DFT results

| compound | system | method | mean bond length ⟨r⟩ of the stretching bonds [Å] |
|---|---|---|---|
| alpha-cristobalite SiO2 (101) surface carrying 4.9 × 10¹⁴ single silanols/cm² | band of the Zn-O stretch of OH bonded to Zn (mixed with the Zn-O stretch of O bonded to Si and Zn; motion of the slab's own bonds; one mode per cell) at the reacting site before the step Zn-O-H* + Hf(NMe2)4 → Zn-O-Hf(NMe2)3* + HNMe2 (earlier: ZnMe2 binds at O-H and loses Me as CH4, then H2O replaces the grafted group's Me with OH, releasing CH4), 1.6 nm² cell | rev-vdW-DF2 | 1.813 |